## excess Mg atom in non-crystalline Al2O3, +2 charge state, Fermi level at the middle of the gap, averaged over supercells using the most stable site in each
DD-PBE0 on r2SCAN geometries results
remark: not checked against measurements; a learned potential made the glass
solution energy (against a free Mg atom): -4.54 eV

## Ge dissolved interstitially in a-SiCN:H with 39% H, +2 charge state, Fermi level at the middle of the gap, averaged over supercells using the most stable site in each
PBEsol on r2SCAN geometries results
remark: not checked against measurements; the glass is a bond-switching model
solution energy (against bulk Ge): 3.43 eV
solution energy (against a free Ge atom): -0.72 eV

## TaN [P-6m2, No. 187], hydrogen at an interstitial site, lowest-energy site, H coordinated by 3 Ta and 6 N, relative to gas-phase H2
RPBE on rescaled r2SCAN geometries results
remark: not checked against measurements
solution energy (without zero-point energy): 1.07 eV
solution energy (with zero-point energy from r2SCAN): 1.25 eV

## excess K atom in non-crystalline Al2O3, +1 charge state, Fermi level at the middle of the gap, averaged over supercells using the most stable site in each
DD-PBE0 on r2SCAN geometries results
remark: not checked against measurements; a learned potential made the glass; the glass settled further in some cells
solution energy (against a free K atom): -2.37 eV

## W2C [P-31m, No. 162], ruthenium substitutional on carbon, lowest-energy inequivalent site
DFT-r2SCAN results
remark: not checked against measurements
solution energy (against bulk Ru and diamond): 4.44 eV

## Si30C10O55H30 model of organosilicate glass (SiCOH) with a methyl-to-silicon ratio of 1:3, one CO2 molecule, site of lowest insertion energy in one supercell, nearest atom of the unperturbed glass 2.32 Å from its center, tightest contact O–H 2.48 Å
PBE0-D3(BJ) on r2SCAN+rVV10 geometries results
remark: not checked against measurements; the glass is a bond-switching model
solution energy (from the free gas, negative if bound): -0.36 eV

## VN [P-6m2], Cu on V's site, rich limits set by the pure elements or spontaneous vacancies, ignoring other compounds
optB86b-vdW on r2SCAN geometries results
remark: not checked against measurements
solution energy (V-rich, Cu from bulk Cu): 4.70 eV
solution energy (N-rich, Cu from bulk Cu): 1.97 eV

## Hf [P63/mmc, No. 194], ruthenium at an interstitial site
DFT-r2SCAN results
remark: not checked against measurements
solution energy (against bulk Ru): 1.49 eV

## Al [Fm-3m, No. 225], B trapped at a vacancy, B coordinated by 5 Al, vacancy formation energy included, relative to α-rhombohedral boron
DFT-r2SCAN results
remark: not checked against measurements
solution energy (without zero-point energy): 2.12 eV

## Ru [P63/mmc, No. 194], chlorine at an interstitial site, ground-state configuration, Cl adjacent to 6 Ru, Cl2 gas as the Cl reservoir
DFT-r2SCAN results
remark: not checked against measurements; the small cell strains the interstitial, raising its energy
solution energy (without zero-point energy): 6.80 eV
solution energy (with zero-point energy): 6.86 eV

## TiTaN2 [I41/amd, No. 141], copper at an interstitial site, chemically ordered alloy
optB86b-vdW on r2SCAN geometries results
remark: not checked against measurements
solution energy (against bulk Cu): 7.48 eV

## borophosphosilicate glass (Si28B6P4O75, B:P:Si = 3:2:14), one Kr atom, site of lowest insertion energy in one supercell, nearest atom of the unperturbed glass 2.98 Å from its center, tightest contact Kr–O 3.12 Å
r2SCAN on r2SCAN+rVV10 geometries results
remark: not checked against measurements; the glass is a bond-switching model
solution energy (from the free gas, negative if bound): 0.02 eV

## RuTi [Pm-3m, No. 221], cobalt substitutional on ruthenium, Δμi ≤ 0 and vacancy E_f ≥ 0 as the only bounds on the rich limits, no limits from other compounds
PBEsol on r2SCAN geometries results
remark: not checked against measurements
solution energy (Ru-rich, Co from bulk Co): 0.87 eV
solution energy (Ti-rich, Co from bulk Co): -0.64 eV

## OSG (SiCOH) with two methyl groups per three Si atoms (modeled as Si27C18O45H54), one Ar atom, site of lowest insertion energy in one supercell, nearest atom of the unperturbed glass 2.81 Å from its center, tightest contact Ar–H 2.90 Å
r2SCAN+rVV10 results
remark: not checked against measurements; the glass is a bond-switching model
solution energy (from the free gas, negative if bound): -0.22 eV
zero-point correction to the solution energy: 0.01 eV

## low-density SiO2 glass, one CO molecule, site of lowest insertion energy in one supercell, nearest atom of the unperturbed glass 3.02 Å from its center, tightest contact C–O 3.00 Å
r2SCAN+rVV10 results
remark: not checked against measurements; the glass is a bond-switching model
solution energy (from the free gas, negative if bound): -0.29 eV
zero-point correction to the solution energy: 0.03 eV

## an extra Cu atom in borosilicate glass with four B to 15 Si, charge 0, mean over cells' lowest sites
HSE06 on r2SCAN geometries results
remark: not checked against measurements; the glass is a bond-switching model
solution energy (against a free Cu atom): 0.15 eV